r²SCAN predicts that oxygen substituting for nitrogen next to the nitrogen vacancy in wurtzite GaN (most stable geometry for each charge state) (remark: not checked against measurements) has a charge-state transition level (+1/0) referenced to the VBM of 2.00 eV, a shift per unit pressure of the (+1/0) defect level measured from the valence band edge, ET − EV of -4 meV/GPa and a pressure coefficient of the (+1/0) transition level relative to the conduction band, as depth below the CBM of 40 meV/GPa.
r²SCAN on r²SCAN+rVV10 geometries predicts that the reaction Si-O + HF → Si-F + H-O of one molecule with one Si-O bond in SiO₂ glass (representative scissile bond of 1.63 Å, attacked Si center 4-fold coordinated by O, departing O 2-fold by Si with a bond angle of 126°) (remark: not checked against measurements; a learned potential made the glass) has a reactant complex energy with respect to the isolated molecule and the empty glass of -0.32 eV.
r²SCAN+rVV10 gives a structurally rearranged OH-functionalized amorphous InGaZnO₄ surface following OH-to-Cl ligand exchange at 6.9 nm⁻² (A = 1.16 nm² per surface cell) (remark: a rebuilt layer, which a real surface needn't reach; one patch of a glass that a learned potential made) a mean net atomic charge (Bader) before modification, surface Zn that gains 2 added Cl neighbours of 1.34 e, a mean Bader charge of surface Zn bonded to 2 added Cl, after modification of 1.30 e, a starting mean length of the surviving Zn–O back bonds at surface Zn to which 2 added Cl will be bonded of 1.993 Å and an average length of the unbroken Zn–O back bonds after surface modification, for surface Zn atoms with 2 added Cl attached of 1.987 Å.
r²SCAN gives wurtzite-structure Ga₀.₇₅Sc₀.₂₅N with 2.08% of its cation sites occupied by In (fully relaxed, single Ga₃₅Sc₁₂InN₄₈ SQS) (remark: not checked against measurements) a square of the thickness-mode electromechanical coupling factor kt of 6.3 %.
HSE06 (partly with r²SCAN force constants) + T-matrix and Boltzmann transport predicts that W on Ga's site in zinc-blende GaP in F-43m (charge -1, no free-carrier scattering) (remark: the same calculation in r2SCAN missed its lab check on dopants that give free carriers; the defect's scattering is probably a little low; from a small supercell, whose images affect the defect strongly) has a critical defect density nc for a 10% loss of lattice thermal conductivity (LTC) at 300 K of 2.7e+18 cm⁻³ and a critical defect density nc for a 50% loss of lattice thermal conductivity (LTC) at 300 K of 4.4e+19 cm⁻³.
rev-vdW-DF2 predicts that SiHI₃* dissociation to SiHI₂* + I* at the (321) surface of molybdenum (remark: this method missed its lab check; it probably has a faster way to split; no saddle, as the path falls straight to the products; a reactant or product has no intact minimum; further bonds break past the saddle) has an Ea,app along the proposed path (gas-phase reactant as reference) of -5.19 eV.
GGA-PBEsol gives a single Cu adatom on one layer of pseudomorphic Pd on W(110) (remark: the same calculation in r2SCAN+rVV10 missed its lab check on metal adatoms; the added element's arrangement is assumed) an Ead, free-atom reference (negative for exothermic adsorption) of -3.167 eV.
harmonic transition-state theory on RPBE//rev-vdW-DF2 gives SiF(CH₃)₃* dissociation to Si(CH₃)₃* + F* at the (0001) surface of ruthenium (remark: a lower path, on which other bonds change too, may exist; only an estimate, as no saddle converged) a log10 of the reverse rate constant in s⁻¹ at 300 °C, per site at unit coverages of 6.2 and a log10 of the reaction probability per gas-surface collision at 300 °C of -21.5.
r²SCAN gives an O atom (bonded to 2 In and 1 Zn; to 3 In and 1 Zn without the defect; 2.55 Å from the defect) at an O vacancy holding one H (charge +1; as H on metal; the missing O was bonded to 1 In, 1 Ga and 2 Zn; nearest metals Ga at 1.7 Å, In at 2.2 Å, Zn at 2.9 Å, Zn at 3.0 Å and Zn at 3.0 Å) in amorphous In-Ga-Zn oxide (In:Ga:Zn = 3:1:2) (remark: not checked against measurements; a learned potential made the glass; includes a lasting rearrangement of the glass; without the cell's charged background, about 0.2 eV higher per unit of positive charge; with the core hole its sign may differ) an initial-state contribution to the O 1s binding energy shift from the average over O atoms in the defect-free film of -0.18 eV and an initial-state O 1s core-level binding energy shift relative to the same atom in the defect-free structure of -0.14 eV.
HSE gives aluminum substituting for silicon next to the carbon vacancy in 4H-SiC in P6₃mc (4H polytype, charge -2, spin 1/2, on the hexagonal site of Si and the quasi-cubic site of C, about Cs symmetry, nucleus: C with 3 Si at 1.84 to 1.86 Å and 1 Al at 2.05 Å, 3.57 Å from the atom with the most spin, mean of 2 alike) a ¹³C isotropic hyperfine parameter a_iso of 12.0 MHz, a ¹³C anisotropic hyperfine parameter b (A∥ = a + 2b) of 1.86 MHz, a spin density integrated over the atom's Voronoi cell of 0.018 electrons, a Ns↑ − Ns↓ in the atom's PAW sphere of 0.002 electrons and a p contribution to the site's PAW-sphere spin magnetisation of 0.009 electrons.
r²SCAN+rVV10 predicts that anatase-phase TiO₂ with 2 Nd substituted for Ti and 1 O atom removed in a cell of 12 formula units (most favorable arrangement found, P1 symmetry, no external stress) (remark: not checked against measurements; the anatase cell is partly reconstructed; 4f levels left out) has a VBM O fraction of 0.94, a VBM Ti fraction of 0.05, a normalised weight w_Ti at the conduction band edge of 0.94 and a normalised weight w_O at the conduction band edge of 0.05.
r²SCAN ΔSCF on HSE06 geometries gives a Zn atom (bonded to 4 O at 1.90 to 2.12 Å; 3.5 Å into the amorphous InGaZnO4 from the interface) in a stack of amorphous Al2O3 on amorphous InGaZnO4 (remark: atoms' shifts narrowly missed their lab check; one small model of the interface) a ΔBE(Zn 2p) vs. the amorphous InGaZnO₄ interior mean of -0.30 eV.